First-principles data

Crystal, System, Method, Remark, Bader charge of Xe [e], Largest displacement of an atom of the glass [Å], Strain energy of the glass [eV], Strain energy that stays once the gas is removed [eV]
a-Si:H with 10 at.% H (H₁₂Si₁₀₈ model), "one Xe atom, at the saddle point of the hop through one cell's limiting aperture, centered 1.38 Å from the closest atom of the undeformed glass, nearest contact Xe–Si 2.67 Å", r²SCAN+rVV10, a learned potential made the glass; bonds of the glass change; what the saddle joins is unconfirmed; the barrier is only a lower bound for its path; another electronic state may be lower; a lower path may be missing, -0.01, 2.05, 5.26, 3.26